DFT results

Task: estimate the RPBE ΔSCF on r2SCAN+rVV10 geometries result for a surface Cu atom (bonded to 9 Cu, and to Ge of the adsorbate; level with the adsorbate-free surface's top heavy atom) beside reacted Ge2H6 (split into Ge2H5 (on Cu) and H (on Cu)) on pristine Cu(111) (adsorbate coverage of 1.14 per nm²) (remark: its lab check passed, but had no case like this; other products may be lower).
Answer: E_B(Cu 2p3/2) (E_F = 0, calibrated to one experimental line) 932.76 eV and Cu 2p3/2 binding energy shift relative to the substrate peak -0.05 eV